Formula; Symmetry; Theory; Reflectance at 450 nm [%]; Reflectance at 550 nm [%]; Reflectance at 633 nm [%]; Reflectance at 650 nm [%]
Ru4Rh4Pt; I4/mmm; r2SCAN; 76; 79; 80; 81
HfTaV4; F-43m; r2SCAN; 63; 65; 61; 60
NdAuIn; P-62m; r2SCAN; 51; 51; 56; 55
Ni4Pd2Pt; Cmmm; r2SCAN; 62; 68; 72; 73